Computed values

Within rev-vdW-DF2, Mo1 Te4 V1 [#187] ((0001)-plane biaxial strain: +0.75%) is found to have a magnetic moment of 0.14 μB per atom.
Within GGA-PBE, Al5 As3 P2 [#160] (+1% equibiaxial strain in (0001), other strain components zero) is found to have a static dielectric constant of 11.3.
Within DFT-LDA, zirconium monogermanide (ZrGe) [#225] (remark: without LO-TO splitting) is found to have a highest zone-center phonon of 257 cm⁻¹.
Within r²SCAN, Ge1 O4 Si1 [#65] ((001)-plane biaxial strain: +3%) is found to have a volume of 8.9 Å³ per atom.